Calculations on La3Au3Bi4 [I-43d] with r²SCAN+rVV10 yield a volume per atom of 27.6 Å³/atom.

Calculations on a Ti$_{3}$Ru$_{3}$AsP$_{2}$(0 1 1) slab [Pnma] with r²SCAN+rVV10 yield a work function Φ of 4.16 eV.